Within rev-vdW-DF2 + harmonic transition-state theory, outward diffusion of B at the Si/Ti-terminated TiSi(210) surface (axes b < c < a, 1.0 B atoms/nm², from its most stable site 2.15 to 4.3 Å deep to that up to 2.15 Å deep) (remark: not checked against measurements) is found to have a log10 of the rate coefficient in 1/s at 200 °C of -6.7, a log10 of the rate coefficient in 1/s at 300 °C of -3.3 and a log10 of the rate coefficient in 1/s at 400 °C of -0.9.
inward transport of fluorine atoms at the (110)-oriented niobium surface (fluorine coverage 1.6 nm⁻², from the most favorable site on the surface to the most favorable one at most 2.15 Å beneath it) was studied in rev-vdW-DF2 + harmonic transition-state theory (remark: not checked against measurements), where its log10 of the rate coefficient in 1/s at 200 °C equals -29.4, its log10 of the rate coefficient in 1/s at 300 °C equals -22.1 and its log10 of the rate coefficient in 1/s at 400 °C equals -17.0.
Within BEEF-vdW + harmonic transition-state theory on rescaled rev-vdW-DF2 geometries and vibrations, inward F diffusion at the ε-TaN(10-11) surface with N termination (fluorine coverage 1.2 nm⁻², from the most favorable site on the surface to the most favorable one at most 2.15 Å beneath it) (remark: not checked against measurements; rough, as the saddle is mainly a motion of other atoms; the saddle leads to a state with a displaced host atom) is found to have a log10 of the rate coefficient in 1/s at 200 °C of -41.0, a log10 of the rate coefficient in 1/s at 300 °C of -31.8 and a log10 of the rate coefficient in 1/s at 400 °C of -25.2.
Within rev-vdW-DF2 + harmonic transition-state theory, near-surface diffusion of H deeper into Si/Ti-terminated Ti5Si3(0001) (θ_H = 2.1 atoms/nm², lowest subsurface minimum ≤ 2.15 Å deep → lowest minimum 2.15–4.3 Å deep, tunneling excluded) (remark: not checked against measurements) is found to have a log10 of the rate coefficient in 1/s at 200 °C of 8.3, a log10 of the rate coefficient in 1/s at 300 °C of 9.1 and a log10 of the rate coefficient in 1/s at 400 °C of 9.7.
inward diffusion of O at the Al/Rh-terminated RhAl(110) surface (1.3 O atoms/nm², from its most stable site up to 2.15 Å deep to that 2.15 to 4.3 Å deep) was studied in RPBE + harmonic transition-state theory on rescaled rev-vdW-DF2 geometries and vibrations (remark: not checked against measurements), where its log10 of the rate coefficient in 1/s at 200 °C equals 8.4, its log10 of the rate coefficient in 1/s at 300 °C equals 9.1 and its log10 of the rate coefficient in 1/s at 400 °C equals 9.7.
The reaction Si-O + H2S → Si-SH + H-O of one molecule with one Si-O bond in porous OSG low-k dielectric (SiCOH) with Si:CH3 = 3:2 (represented by Si27C18O45H54) (at a typical Si–O–Si linkage of 143°, breaking bond 1.63 Å, target Si bonded to 3 O and 1 C, leaving O to 2 Si) was studied in transition-state theory on r²SCAN+rVV10 (remark: not checked against measurements; the glass is a bond-switching model; may be several orders of magnitude too high; rough, as the saddle's unstable mode wasn't resolved; no tunnelling or back reaction), where its log10(k/s⁻¹) at 25 °C, with the molecule already next to the bond equals -29.4 and its log₁₀ of the pseudo-first-order rate constant per bond in s⁻¹, in equilibrium with gas at 1 bar and 25 °C equals -30.8.
Within RPBE + harmonic transition-state theory on rescaled rev-vdW-DF2 geometries and vibrations, inward diffusion of H at the stepped Ru(10-15) surface (the most weakly bound atom of an adsorbed layer of 9.9 H atoms/nm² (10 per cell), with the others left on the surface, from its most stable site up to 2.15 Å deep to that 2.15 to 4.3 Å deep, no tunneling) (remark: not checked against measurements) is found to have a log10 of the rate coefficient in 1/s at 200 °C of 5.6, a log10 of the rate coefficient in 1/s at 300 °C of 6.9 and a log10 of the rate coefficient in 1/s at 400 °C of 7.8.
Within r²SCAN+rVV10 + harmonic transition-state theory on rescaled rev-vdW-DF2 geometries and vibrations, inward diffusion of O at the Al-terminated NiAl(100) surface (1.5 O atoms/nm², from its most stable site on the surface to that up to 2.15 Å deep) (remark: not checked against measurements; run without spin, though it may be magnetic) is found to have a log10 of the rate coefficient in 1/s at 200 °C of -24.9, a log10 of the rate coefficient in 1/s at 300 °C of -18.3 and a log10 of the rate coefficient in 1/s at 400 °C of -13.7.
inward transport of phosphorus atoms at the (111)-oriented palladium surface (phosphorus coverage 1.7 nm⁻², from the most favorable site on the surface to the most favorable one at most 2.15 Å beneath it) was studied in BEEF-vdW + harmonic transition-state theory on rescaled rev-vdW-DF2 geometries and vibrations (remark: not checked against measurements), where its log10 of the rate coefficient in 1/s at 200 °C equals 3.4, its log10 of the rate coefficient in 1/s at 300 °C equals 5.0 and its log10 of the rate coefficient in 1/s at 400 °C equals 6.2.
The reaction Si-O + HCl → Si-Cl + H-O of one molecule with one Si-O bond in amorphous SiO2 (low density) (at a typical Si–O–Si linkage of 123°, breaking bond 1.62 Å, target Si bonded to 4 O, leaving O to 2 Si) was studied in transition-state theory on r²SCAN+rVV10 (remark: not checked against measurements; the glass is a bond-switching model; may be several orders of magnitude too high; rough, as the saddle's unstable mode wasn't resolved; no tunnelling or back reaction), where its log10(k/s⁻¹) at 25 °C, with the molecule already next to the bond equals -26.6 and its log₁₀ of the pseudo-first-order rate constant per bond in s⁻¹, in equilibrium with gas at 1 bar and 25 °C equals -27.8.
Within rev-vdW-DF2 + harmonic transition-state theory, outward diffusion of B on Si-terminated TiSi2 (C49) (021) (axes a < c < b, 1.2 B atoms/nm², from its most stable site 2.37 to 4.73 Å deep to that up to 2.37 Å deep) (remark: not checked against measurements; the real surface would probably be partly covered by its own adatoms; a host atom moved far off its site; the saddle leads to a state with a displaced host atom) is found to have a log10 of the rate coefficient in 1/s at 200 °C of 0.1, a log10 of the rate coefficient in 1/s at 300 °C of 2.3 and a log10 of the rate coefficient in 1/s at 400 °C of 3.9.
Within RPBE + harmonic transition-state theory on rescaled rev-vdW-DF2 geometries and vibrations, inward transport of nitrogen atoms at the (111)-oriented platinum surface (weakest-bound N_ads of 5 per cell (10.6 atoms nm⁻²), starting in the first 2.15 Å below the surface and ending 2.15–4.3 Å below it, both at minimum-energy sites, coadsorbates staying on the surface) (remark: not checked against measurements) is found to have a log10 of the rate coefficient in 1/s at 200 °C of 1.7, a log10 of the rate coefficient in 1/s at 300 °C of 3.7 and a log10 of the rate coefficient in 1/s at 400 °C of 5.2.
Within r²SCAN+rVV10 + harmonic transition-state theory on rescaled rev-vdW-DF2 geometries and vibrations, inward transport of sulfur atoms at the (100)-oriented copper surface (1.7 S/nm², surface → subsurface (2.15–4.3 Å), most stable sites) (remark: not checked against measurements; the saddle leads to a state with a displaced host atom) is found to have a log10 of the rate coefficient in 1/s at 200 °C of -38.8, a log10 of the rate coefficient in 1/s at 300 °C of -29.8 and a log10 of the rate coefficient in 1/s at 400 °C of -23.6.
Within rev-vdW-DF2 + harmonic transition-state theory, N diffusion from a deeper to a shallower site at Al/Ir-terminated IrAl(110) (N adlayer at 5.9 at./nm² (3 at./cell), only the most weakly held atom starting below the surface, from its energetically preferred site within a depth of 2.15 Å to its preferred surface site) (remark: not checked against measurements; the layer reconstructs the surface, and other reconstructions may be lower; a lower route may have been missed; the saddle leads to a state with another adatom moved) is found to have a log10 of the rate coefficient in 1/s at 200 °C of 5.6, a log10 of the rate coefficient in 1/s at 300 °C of 6.9 and a log10 of the rate coefficient in 1/s at 400 °C of 7.8.
Within transition-state theory on r²SCAN+rVV10, the reaction Si-O + NH3 → Si-NH2 + H-O of one molecule with one Si-O bond in amorphous Hf2Si2O5N2 network (selected typical bond: 1.65 Å, target Si coordination: 2 O and 2 N, leaving O coordination: 1 Si and 2 Hf, angles to the bond at that O: 85°, 133°) (remark: not checked against measurements; a learned potential made the glass; other bonds change too; the search is unsure in glasses with a metal; the highest of 2 saddles; includes the molecule's move from another atom, where it may react more easily; a higher saddle may lie on the way; no tunnelling or back reaction) is found to have a log10(k/s⁻¹) at 400 °C, with the molecule already next to the bond of -1.5 and a log10(k/s⁻¹) at 900 °C, with the molecule already next to the bond of 4.8.
outward diffusion of F at the stepped Rh(211) surface (1.4 F atoms/nm², from its most stable site up to 2.15 Å deep to that on the surface) was studied in rev-vdW-DF2 + harmonic transition-state theory (remark: not checked against measurements; a host atom moved far off its site; the saddle leads to a state with a displaced host atom; almost no barrier, so only a formal rate), where its log10 of the rate coefficient in 1/s at 200 °C equals 12.6, its log10 of the rate coefficient in 1/s at 300 °C equals 12.6 and its log10 of the rate coefficient in 1/s at 400 °C equals 12.7.